Compound  Case  Method  Remark  Result
clean TiN(100)  surface Ti atom (bonded to 5 N, and to F of the adsorbate; level with the adsorbate-free surface's top heavy atom; one of 4 alike) beside the adsorbed product of the step MoF6 → MoF5* + F*, adsorbate coverage of 0.86 per nm²  PBEsol ΔSCF on r2SCAN+rVV10 geometries  its lab check passed, but had no case like this; the program warned about the relaxation's electronic state; may be in another magnetic state; the product may have lower forms; may include a change of magnetic state  Ti 2p3/2 binding energy shift relative to the substrate peak -0.10 eV
bare TiSi2 (001) substrate (C54 phase)  surface Ti atom (bonded to 8 Si, and to O of the adsorbate; level with the adsorbate-free surface's top heavy atom; one of 2 alike) beside intact adsorbed HCOOH, adsorbate coverage of 0.64 per nm²  RPBE ΔSCF on r2SCAN+rVV10 geometries  its lab check passed, but had no case like this; the thin slab distorts; the surface is metastable, as it has a lower form  Ti 2p3/2 binding energy shift relative to the substrate peak 0.51 eV
fluorinated rutile TiO2(110) surface (5.2 terminal F/nm², 5.2 bridging F/nm²)  surface Ti atom (bonded to F and 5 O; 1.8 Å below the surface's top heavy atom; one of 6 alike)  HSE06 ΔSCF on r2SCAN+rVV10 geometries  its lab check passed, but had no case like this; one of several forms of this termination; the surface is metastable, as it has a lower form; less sure for a transition metal in a compound  Ti 2p3/2 binding energy shift relative to the substrate peak 0.32 eV
gaseous titanium tetrabromide (TiBr4)  Ti atom (bonded to 4 Br), one molecule in free space  HSE06 ΔSCF on r2SCAN+rVV10 geometries  less sure for a transition metal in a compound  Ti 2p3/2 XPS peak shift in binding energy, referenced to Ti with 4 bonded Cl neighbours in TiCl4 vapour -0.87 eV
Ir(111), with a quarter layer of O in fcc hollows (2×2)  Ti atom (bonded to 4 N, and to O of the surface) of intact adsorbed Ti(NMe2)4, coverage 0.98 per nm²  RPBE ΔSCF on r2SCAN+rVV10 geometries  not checked against measurements; partly dissociated, with a bond stretched by over 18%; less sure for a transition metal in a compound  core-level Ti 2p3/2 binding-energy shift (relative to Ti bonded to 4 N in gaseous Ti(NMe2)4, after adding the adsorbate-free surface's work function) 0.26 eV
uncovered (111) face of rhodium  Ti atom (bonded to 4 F, and to Rh of the surface) of intact adsorbed TiF4, adsorbate coverage of 1.01 per nm²  RPBE ΔSCF on r2SCAN+rVV10 geometries  not checked against measurements; less sure for a transition metal in a compound  Ti 2p3/2 chemical shift from titanium bonded to 4 F in the free TiF4 molecule, vacuum-referenced by adding the adsorbate-free surface's work function -6.05 eV